Calculated properties

Crystal	System	Method	Remark	Height above the adsorbate-free surface's top heavy atom [Å]
pristine GaN (10-10) facet	F atom (bonded to W, and to Ga of the surface; F-W 2.17 Å, F-surface Ga 1.92 Å) of intact adsorbed WF6, θ = 1.01 nm⁻²	r2SCAN+rVV10	partly dissociated, with a bond stretched by over 18%	1.7
OH-terminated m-HfO2(-111) (terminal OH: 2.3 nm⁻², bridging OH: 2.3 nm⁻²)	C atom (in C5O5W; bonded to O and W; C-O 1.15 Å, C-W 1.97 Å) of the adsorbed product of the step W(CO)6 → W(CO)5* + CO, θ = 0.76 nm⁻²	r2SCAN+rVV10	the product may have lower forms	3.3